Computed values

## freestanding ZrO2 membrane with (001) faces and 6 cation layers, derived from the polar oIII polymorph (Pca2_1), polar axis c, 1×2 cell, with 2 × (OH⁻ added on the positive face and H⁺ added on the negative face), doped with 1 Y for Zr and 1 interstitial H per 53 Å² cell, dopants in the outermost cation layer at the polarization's negative face
one-shot HSE06 on r2SCAN+rVV10 orbitals and geometries results
remark: not checked against measurements; sensitive to the arrangement of H; the k-mesh can miss a band edge
ionization energy at the positive polar face: 7.45 eV
ionisation potential at the negatively polarised face: 6.53 eV
E_vac − E_CBM at the positive polar face: 2.22 eV
electron affinity (negative polarization face): 1.30 eV
calculated band-gap energy (counting any surface states): 5.2 eV

## N diffusion in bulk bcc Ta
RPBE results
remark: the same calculation in r2SCAN missed its lab check
hopping barrier of interstitial N: 1.39 eV

## SiH3CH3* on NbSi2(10-12) (Si-terminated) with 9.1 Cl per nm² pre-adsorbed, 1.53 nm² cell
rev-vdW-DF2 results
remark: the surface itself rearranges; an adsorbed state may be short-lived; the layer has a lower arrangement that the search missed; the search may have missed a lower arrangement of the layer; may include a further rebuilding of the surface
adsorbate net charge from Bader charge analysis: 0.01 e
work function change upon adsorption, ΔΦ: -0.07 eV
highest adsorbate normal-mode frequency (harmonic approximation): 3028 cm⁻¹

## 4-atom Nb cluster on clean Ge(100), p(2×2) asymmetric-dimer reconstruction, lowest form found, unreacted with the surface
rev-vdW-DF2 results
remark: the same calculation in r2SCAN+rVV10 missed its lab check; may include a change of the surface itself; an atom lies within the surface; the flat form isn't level
per-atom dissociation energy of the supported cluster into isolated adatoms: 0.43 eV
adatom detachment energy (one atom, final state an isolated adatom): 0.91 eV